Simulation summary

- NiCoF4 (Cmmm, orthorhombic): DFT (PBE) bulk modulus K 105 GPa
- CuAuZr2Hf2 (C2/m, monoclinic), (010) plane strained biaxially by -4.5%: DFT (PBEsol) calculated band gap Eg 0.00 eV